Calculated properties

With optPBE-vdW, we obtain for ordered In0.8Ga0.2P0.2As0.8 [Imm2] an enthalpy of formation of -0.23 eV/atom.

Calculations on Cd6ZnS7 [R3m] with DD-r²SCANH yield a calculated direct band gap of 2.500 eV.

With ωB97X, we obtain for Zn2CdHgS3Se [Amm2] a calculated direct band gap of 6.036 eV.

With BEEF-vdW, we obtain for Rh2AuZn3 [Cmmm] an enthalpy of formation of -0.38 eV/atom.

Calculations on Pb3ZnSnTe5 [R3m] with DFT-r2SCAN (remark: without LO-TO splitting) yield a highest-frequency Γ mode without LO–TO splitting of 133 cm-1.

With DFT-r2SCAN, we obtain for Ba2ScO4 [I4/mmm] (remark: doubtful: two programs disagree under PBEsol) an average DOS within approximately ±0.2 eV of the Fermi level of 1.154 states/eV per atom.

With DFT-PBEsol, we obtain for NaLiHg2I6 [Cm] (remark: without LO-TO splitting) a highest-frequency Γ mode without LO–TO splitting of 216 cm-1.

With DFT-HSE06, we obtain for NiAl2 [I4/mcm] a calculated energy gap of 0.00 eV.